DFT results

compound & system & theory & remark & log10(r_net / s⁻¹) per site at 150 °C, competing reactions neglected & log10(r_net / s⁻¹) per site at 250 °C, competing reactions neglected & log10(r_net / s⁻¹) per site at 350 °C, competing reactions neglected \\
\hline
W(110) (clean surface) & reaction [C4H9S]* + Ru(EtCp)2 → EtCp* + [C4H9S]Ru(EtCp) (Ru(EtCp)2 = bis(ethylcyclopentadienyl)ruthenium) at a full inhibitor layer of butanethiol (bound by BuSH → C4H9S* + ½ H2; 6.1 per nm²), A = 1.48 nm², P = 10 Pa & transition-state theory on rev-vdW-DF2//r2SCAN+rVV10 & not checked against measurements; an inhibitor lifts off the surface, over an unknown barrier; from a constrained structure, not a true saddle; its electronic state is in doubt; the final products' energy is unknown; with estimated vibrations & -94.3 & -76.6 & -64.6 \\